ωB97M-V//ωB97X-D3(BJ) run on ligand-anion loss from TaCl4(Me-amd) by dissociative electron attachment in the gas phase, forming Me-amd⁻ and neutral TaCl4, Me-amd: N,N'-dimethylacetamidinato (remark: not checked against measurements) finished: reaction threshold energy from thermochemistry at 0 K = 2.32 eV
PBE0-D3(BJ)//ωB97X-D3(BJ) run on the gas-phase dissociative electron attachment e⁻ + Cr(C6H6)(CO)3 → Cr(CO)3⁻ + C6H6 (remark: not checked against measurements; the double hybrid and the other functionals disagree; a ground state's spin is unsure) finished: reaction threshold energy from thermochemistry at 0 K = 1.28 eV
B2GP-PLYP-D3(BJ)//ωB97X-D3(BJ) run on gas-phase dissociative electron attachment e⁻ + SbCl3(SMe2) → SbCl2(SMe2) + Cl⁻ (remark: not checked against measurements) finished: reaction threshold energy from thermochemistry at 0 K = -0.11 eV
r²SCAN-D4//ωB97X-D3(BJ) run on the gas-phase dissociative ionization e⁻ + SeH(NiPr2) → SeH + NiPr2⁺ (rearranged) + 2 e⁻ (remark: not checked against measurements) finished: reaction threshold energy from thermochemistry at 0 K = 6.46 eV